Computed values

Ta2NbN3 (Pmc21, no. 26); PBE; a-axis lattice constant 2.922 Å; cell parameter along the b axis 9.063 Å; c-axis lattice parameter 5.235 Å
KNaSe(100) surface (Pnma, no. 62), 8.1 Å thick film; HSE06@PBE; ionization potential 4.12 eV
SnSi2GeO8 (C2); PBEsol; mean atomic volume 15.4 Å³ per atom
PbHfO3(001) surface (Pnma, no. 62), 11.6 Å thick film; PBEsol; mean nearest-neighbor separation 2.104 Å; slab thickness between the outermost nuclei 10.57 Å; closest atom–atom distance 1.938 Å
NbMoB4 (P6/mmm, no. 191), Hf at the Nb position, 1 out of 4; PBEsol; substitutional energy -0.77 eV
MoPt (P-6m2, no. 187), neutral Mo on the Pt site, in-plane strain: -1% biaxial, plane: (0001), cell size: 36 atoms, μ_Pt at the Pt-rich limit; PBEsol; E_f 0.61 eV
YCI, two-dimensional crystal; PBE; electron work function 4.39 eV
MgZnSiGeO6 (R3, no. 146); GW (G0W0 from PBE); computed electronic band gap 5.54 eV
Li4Ag2BiSb (P-4m2); PBEsol; mixing enthalpy with respect to F-43m Li2AgBi and F-43m Li2AgSb 2.031 meV/atom
fcc Zr(001) surface, 4.5 Å thick film; r2SCAN; electron work function 4.00 eV; vs measured: Zr (phase not stated): work function 4.12 eV (Richardson plot, bulk metal, thermionic emission)
Hf4C3N (R-3m), P substituting for C (site 2 of 2), 1 in 12; PBEsol; a-axis lattice constant 3.269 Å; c-axis lattice parameter 31.95 Å; mean distance between the dopant and its 6 nearest neighbours 2.423 Å; change in average atomic volume 2.499 %
InCl (Cmcm, no. 63), Cd at the In position, x_Cd = 12.5%; vdW-DF; total spin moment per cell 1 Bohr magnetons; largest local spin magnetic moment μ_spin 0.571 Bohr magnetons